Within DFT (PBE), In3Ga3AlSb7 (space group R3m, #160) (uniaxial strain ∥ [0001]: -2%) is found to have a cell parameter a of 4.546 Å, a lattice parameter c of 76.12 Å, a crystal density of 5.239 g/cc, an average distance from each atom to its closest neighbor of 2.714 Å, a min. Ga–1NN distance of 2.664 Å and a longest Ga–X distance (X = first-shell neighbor) of 2.744 Å.